Computed values

crystal, space group, system, functional, CBM deformation potential E_def [eV]
AgScTe2, R3m, "temperature: 900, bands: hse06, carriers: electrons, doping: 19", "strained cells' levels (r²SCAN, without spin-orbit coupling)", 1.5
GeSi2, R-3, "temperature: 600, bands: hse06, carriers: electrons, doping: 21", "strained cells' levels (r²SCAN, without spin-orbit coupling)", 3.1
KNaGa2Bi2Sb6, Pmn21, "temperature: 600, bands: hse06, carriers: electrons, doping: 19", "strained cells' levels (r²SCAN, without spin-orbit coupling)", 2.8
As2Te2Se, P21/c, "temperature: 600, bands: hse06, carriers: electrons, doping: 19", "strained cells' levels (r²SCAN, without spin-orbit coupling)", 1.1